At the DFT (r2SCAN) level, orthorhombic MgLi2SiS4 (Aem2) shows a median of the energy distribution of optical transitions of 6.805 eV and a ΔE relative to the I-42m configuration of 160.3 meV per atom.

According to PBEsol+D3(BJ), tetragonal SrCuSF (P4/nmm) has a median of the energy distribution of optical transitions of 5.814 eV.

According to DFT (r2SCAN), orthorhombic Ca2Ga2O5 (Ima2) (+1.2% uniaxial strain along [010]) has a median of the energy distribution of optical transitions of 9.618 eV, an energy difference ΔE with respect to the unstrained lattice of 0.901 meV per atom and a uniaxial stress (+ tensile, − compressive) of 2.140 GPa.

According to DFT (r2SCAN), Mg4SnSiO8 (P3m1) has a median of the energy distribution of optical transitions of 11.24 eV.

At the DFT (r2SCAN) level, cubic SiC2N4 (Pn-3m) (+3.6% biaxial strain in the (111) plane, other dimensions held) shows a median of the energy distribution of optical transitions of 6.497 eV, an energy difference ΔE with respect to the unstrained lattice of 35.99 meV per atom and a mean in-plane normal stress in the tension-positive convention of 7.583 GPa.

At the rev-vdW-DF2 level, tetragonal sulfurous anhydride (P4_2/mbc) shows a median of the energy distribution of optical transitions of 7.974 eV.

According to HSE06+BSE, β-GaSe (P63/mmc) has a median of the energy distribution of optical transitions of 4.821 eV.

According to MS0, trigonal sodium aluminum double tungstate (P-3m1) has a median of the energy distribution of optical transitions of 8.498 eV.